## hexagonal YScRh (P-62m)
DFT (r2SCAN) results
⟨ε2^inter⟩ (800–2500 nm): 23

## monoclinic La3Rh4Ge2 (C2/m)
DFT (r2SCAN) results
⟨ε2^inter⟩ (800–2500 nm): 31

## tetragonal SrNiZnGe2 (I-4m2)
DFT (r2SCAN) results
⟨ε2^inter⟩ (800–2500 nm): 15

## D024 ZrPd3 (P63/mmc)
DFT (r2SCAN) results
⟨ε2^inter⟩ (800–2500 nm): 13

## Zr2FeZn (P4/mmm)
DFT (r2SCAN) results
⟨ε2^inter⟩ (800–2500 nm): 29

## hexagonal BaCaPd8B2 (P6/mmm)
DFT (r2SCAN) results
⟨ε2^inter⟩ (800–2500 nm): 36

## Sc2Ni3Rh3 (Pmmm)
DFT (r2SCAN) results
⟨ε2^inter⟩ (800–2500 nm): 42

## orthorhombic Hg2TeI (Ima2)
r2SCAN+rVV10 results
⟨ε2^inter⟩ (800–2500 nm): 1.0